First-principles data

We ran ωB97M-V/SMD//B3LYP-D4 with no outer waters on the aqueous conversion of [WF5(H2O)] (octahedral, doublet) to [WF5(H2O)2] (pentagonal bipyramidal, doublet) (H₂O(l) used to balance the equation) (remark: not checked against measurements) and found that its standard-state Gibbs free energy change (25 °C) is 23.3 kJ/mol.
We ran r2SCAN-D4/SMD//B3LYP-D4 with no outer waters on the aqueous conversion of [Cu(C6H6O7)(H2O)3] (octahedral, doublet, ligand bound by 1 alcohol OH and 2 carboxyl O, protonated at carboxyl O and coordinated alcohol O) to [Cu(C6H6O7)(H2O)2] (square pyramidal, doublet, ligand bound by 1 alcohol OH and 2 carboxyl O, protonated at carboxyl O and coordinated alcohol O) (balanced by liquid water; ligand, in any protonation state: citrate) (remark: not checked against measurements) and found that its standard-state Gibbs free energy change (25 °C) is -3.4 kJ/mol.
When the aqueous conversion of [TiF3(OH)2]⁻ (trigonal bipyramidal, singlet) to [TiOF3(H2O)]⁻ (square pyramidal, singlet) (H₂O(l) used to balance the equation) is calculated with LC-ωPBE-D3(BJ)/SMD//B3LYP-D4 with no outer waters (remark: not checked against measurements), the standard-state Gibbs free energy change (25 °C) is -2.2 kJ/mol.
When the aqueous conversion of [ScCl(H2O)7]²⁺ (square antiprismatic, singlet) to [ScCl(H2O)6]²⁺ (pentagonal bipyramidal, singlet) (H₂O(l) used to balance the equation) is calculated with PBE0-D3(BJ)/SMD//B3LYP-D4 with no outer waters (remark: not checked against measurements), the standard-state Gibbs free energy change (25 °C) is -13.1 kJ/mol.
When the aqueous conversion of [In(OH)2(H2O)4]⁺ (octahedral, singlet) to [In(OH)2(H2O)5]⁺ (pentagonal bipyramidal, singlet) (H₂O(l) used to balance the equation) is calculated with PBE0-D3(BJ)/SMD//B3LYP-D4 with no outer waters (remark: not checked against measurements), the standard-state Gibbs free energy change (25 °C) is 17.9 kJ/mol.
When the aqueous conversion of [CdF(H2O)5]⁺ (octahedral, singlet) to [CdF(H2O)6]⁺ (pentagonal bipyramidal, singlet) (balanced by liquid water) is calculated with ωB97M-V/SMD//B3LYP-D4 with no outer waters (remark: not checked against measurements), the standard-state Gibbs free energy change (25 °C) is 19.5 kJ/mol.
When the aqueous conversion of [Fe(C6H5O2)(H2O)4]²⁺ (octahedral, sextet, ligand bound by 1 phenolic O and 1 phenolic OH, protonated at coordinated phenolic O) to [Fe(C6H5O2)(H2O)5]²⁺ (octahedral, sextet, ligand bound by 1 phenolic O, protonated at phenolic O) (balanced by liquid water; ligand, in any protonation state: catecholate) is calculated with ωB97M-V/SMD//B3LYP-D4 with 12 explicit outer waters and a learned potential's vibrations (remark: not checked against measurements; unsure by about 10 kJ/mol; a ligand is largely a radical, so the oxidation state is only formal), the standard-state Gibbs free energy change (25 °C) is 8.0 kJ/mol.
We ran PBE0-D3(BJ)/SMD//B3LYP-D4 with no outer waters on the aqueous conversion of [MoO2(C4H3O6)(OH)(H2O)]²⁻ (distorted octahedral, singlet, ligand bound by 1 alcohol O and 1 carboxyl O, protonated at alcohol O) to [MoO2(C4H3O6)(OH)]²⁻ (octahedral, singlet, ligand bound by 1 alcohol O, 1 alcohol OH and 1 carboxyl O, protonated at coordinated alcohol O) (balanced by liquid water; ligand, in any protonation state: L-tartrate) (remark: not checked against measurements) and found that its standard-state Gibbs free energy change (25 °C) is 2.2 kJ/mol.
When the aqueous conversion of [Ru(C5H8NO2)(H2O)4]²⁺ (octahedral, doublet, ligand bound by 1 amine N and 1 carboxyl O) to [Ru(C5H9NO2)(OH)(H2O)4]²⁺ (octahedral, doublet, ligand bound by 1 carboxyl O, protonated at amine N) (balanced by liquid water; ligand, in any protonation state: L-prolinate) is calculated with PBE0-D3(BJ)/SMD//B3LYP-D4 with no outer waters (remark: not checked against measurements), the standard-state Gibbs free energy change (25 °C) is 16.4 kJ/mol.
We ran ωB97M-V/SMD//B3LYP-D4 with no outer waters on the aqueous conversion of [Ga(C2H4NO2)(H2O)4]²⁺ (octahedral, singlet, ligand bound by 1 O on N and 1 carbonyl O, protonated at amide N) to [Ga(C2H5NO2)(OH)(H2O)4]²⁺ (octahedral, singlet, ligand bound by 1 carbonyl O, protonated at O on N and amide N) (balanced by liquid water; ligand, in any protonation state: acetohydroxamate) (remark: not checked against measurements) and found that its standard-state Gibbs free energy change (25 °C) is 30.9 kJ/mol.
We ran r2SCAN-D4/SMD//B3LYP-D4 with no outer waters on the aqueous conversion of [Sn(HPO4)(OH)4(H2O)]²⁻ (octahedral, singlet, ligand bound by 1 phosphoryl O, protonated at phosphoryl O) to [Sn(HPO4)(OH)4]²⁻ (octahedral, singlet, ligand bound by 2 phosphoryl O, protonated at phosphoryl O) (balanced by liquid water; ligand, in any protonation state: phosphate) (remark: not checked against measurements) and found that its standard-state Gibbs free energy change (25 °C) is 11.1 kJ/mol.
We ran ωB97M-V/SMD//B3LYP-D4 with no outer waters on the aqueous conversion of [Cu(CH4N2O)(H2O)2]⁺ (distorted T-shaped, singlet, ligand bound by 1 carbonyl O) to [Cu(CH4N2O)(H2O)]⁺ (linear, singlet, ligand bound by 1 carbonyl O) (balanced by liquid water; ligand, in any protonation state: urea) (remark: not checked against measurements) and found that its standard-state Gibbs free energy change (25 °C) is -4.2 kJ/mol.
When the aqueous conversion of [CeCl2(H2O)7]⁺ (capped square antiprismatic, doublet) to [CeCl2(H2O)5]⁺ (capped trigonal prismatic, doublet) (H₂O(l) used to balance the equation) is calculated with PBE0-D3(BJ)/SMD//B3LYP-D4 with no outer waters (remark: not checked against measurements), the standard-state Gibbs free energy change (25 °C) is -2.6 kJ/mol.
We ran ωB97M-V/SMD//B3LYP-D4 with no outer waters on the aqueous conversion of [Y(H2O)8]³⁺ (square antiprismatic, singlet) to [Y(H2O)9]³⁺ (tricapped trigonal prismatic, singlet) (H₂O(l) used to balance the equation) (remark: not checked against measurements) and found that its standard-state Gibbs free energy change (25 °C) is 13.3 kJ/mol.
We ran ωB97M-V/SMD//B3LYP-D4 with no outer waters on the aqueous conversion of [Ce(H3SiO4)(OH)(H2O)6]⁺ (square antiprismatic, doublet, ligand bound by 1 O, protonated at O ×3) to [Ce(H3SiO4)(OH)(H2O)4]⁺ (octahedral, doublet, ligand bound by 1 O, protonated at O ×3) (balanced by liquid water; ligand, in any protonation state: silicate) (remark: not checked against measurements) and found that its standard-state Gibbs free energy change (25 °C) is 8.9 kJ/mol.
We ran LC-ωPBE-D3(BJ)/SMD//B3LYP-D4 with no outer waters on the aqueous conversion of [Ti(SO4)(H2O)5]²⁺ (pentagonal bipyramidal, singlet, ligand bound by 2 sulfuryl O) to [Ti(HSO4)(OH)(H2O)4]²⁺ (octahedral, singlet, ligand bound by 1 sulfuryl O, protonated at sulfuryl O) (balanced by liquid water; ligand, in any protonation state: sulfate) (remark: not checked against measurements) and found that its standard-state Gibbs free energy change (25 °C) is -9.5 kJ/mol.